DFT results

monoclinic HfO2 (P21/c), Os on Hf's site, charge -3, spin 1/2, about C1 symmetry, nucleus: Hf with 7 O at 2.06 to 2.32 Å and 1 Os at 2.62 Å, 2.62 Å from the atom with the most spin
functional: r²SCAN on HSE06 geometries
remark: this charge is never the stable one
net spin on the atom (in its Voronoi cell): -0.027 electrons